We ran DFT-PBE on In2AlAs3 (P3m1) (on the lattice of In2AlP3) and found that its average nearest-neighbor distance ⟨dNN⟩ is 2.479 Å and its ⟨dNN⟩ (As site, 4-fold coordination) is 2.515 Å.

When rhombohedral Ni3S2 (-1.5% biaxial strain in the (0001) plane) is calculated with LDA (VWN), the density of electronic states g(E) within roughly 0.2 eV on either side of the Fermi level is 0.407 states/eV per atom.